Calculated properties

crystal	symmetry	theory	result
MoW₂B₆	R3̄m	PET-MAD-S 1.6 (machine-learned potential)	bulk modulus K 235 GPa
Ag₃AsO₄	P4̄3n	LDA	density of states within about 0.4 eV of the Fermi energy 0.316 states/eV per atom